Computed values

RPBE gives a single Sb adatom on the Al(111) surface (remark: not checked against measurements) an adsorption energy relative to the free atom (negative = bound) of -2.844 eV.
rev-vdW-DF2 gives a single Au adatom on monolayer h-BN under 1.5% of biaxial tension (remark: the same calculation in r2SCAN+rVV10 missed its lab check on metal adatoms) an adsorption energy relative to the free atom (negative = bound) of -0.403 eV.
r²SCAN+rVV10 gives a single Y adatom on the Ir(100) surface (remark: this method missed its lab check on metal adatoms) an adsorption energy relative to the free atom (negative = bound) of -7.852 eV.
RPBE predicts that a single adsorbed silver atom on (110)-oriented tungsten strained 3% in biaxial tension (remark: the same calculation in r2SCAN+rVV10 missed its lab check on metal adatoms) has an adsorption energy relative to the free atom (negative = bound) of -2.350 eV.